Simulation summary

At the HISS level, V_O with NH added, near the amorphous HfO2/amorphous In2O3 interface (a-In2O3 side of interface 1, d = 0.6 Å) (remark: one site in one model; a metastable level in HSE06; the same calculation in HSE06 missed its lab check) shows a thermodynamic transition level ε(+1/0) relative to the valence band maximum of amorphous In2O3 of 1.36 eV.